Simulation summary

1. monoclinic ZrO₂ (space group P2₁/c), Sc substituting for Zr: r2SCAN number of singly occupied orbitals in the 0 charge state 1, number of singly occupied orbitals in the -1 charge state 0.0
2. zinc-blende Ge₀.₅Si₀.₅, Ir substituting for Ge: r2SCAN number of singly occupied orbitals in the +1 charge state 0.0, number of singly occupied orbitals in the 0 charge state 1, number of singly occupied orbitals in the -1 charge state 0.0, μ_Ir in the PAW sphere at defect charge state q = 0 0.22 Bohr magnetons
3. ordered Hf₀.₅Zr₀.₅O₂ (space group Cmmm), Au substituting for Zr: r2SCAN (remark: the spin is unsure) number of singly occupied orbitals in the +1 charge state 0.0, number of singly occupied orbitals in the 0 charge state 1, number of singly occupied orbitals in the -1 charge state 0.0, number of singly occupied orbitals in the -2 charge state 1, number of singly occupied orbitals in the -3 charge state 0.0, μ_Au in the PAW sphere at defect charge state q = 0 0.39 Bohr magnetons
4. CuAu-ordered GaAlAs2 (space group P-4m2), Au on Al's site, an ordered alloy: r2SCAN (remark: the spin is unsure) number of singly occupied orbitals in the 0 charge state 2, number of singly occupied orbitals in the -1 charge state 1, number of singly occupied orbitals in the -2 charge state 0.0, μ_Au in the PAW sphere at defect charge state q = 0 0.28 Bohr magnetons, μ_Au in the PAW sphere at defect charge state q = -1 0.15 Bohr magnetons